Computed values

Sr₄PbS₅ (I4/mmm) was studied in PET-MAD-S 1.6 (machine-learned potential), where its c44 equals 25.75 GPa, its ν (Hill average) equals 0.237, its polycrystalline longitudinal sound velocity equals 4.787 km/s, its transverse acoustic velocity vT in polycrystalline form equals 2.810 km/s and its Debye characteristic temperature from elastic data equals 307.4 K.